Calculated properties

Formula & System & Method & Remark & Hf 4f7/2 core-level binding energy (CLBE, from the surface's pre-adsorption vacuum level, aligned to one measured peak) [eV] \\
\hline
amorphous HfO2 with 6.7 F atoms/nm² & surface Hf atom (bonded to 6 O, and to O of the adsorbate; 3.9 Å below the adsorbate-free surface's top heavy atom) beside intact adsorbed HCOOH, adsorbate coverage of 0.84 per nm² & HSE06 ΔSCF on r2SCAN+rVV10 geometries & its lab check passed, but had no case like this; one small patch, and a learned potential made the glass; the surface is metastable, as it has a lower form; its calibration, in a metal, may not carry over; at best metastable, as a reacted form is lower; a bond of the surface opens; less sure for a transition metal in a compound & 22.46 \\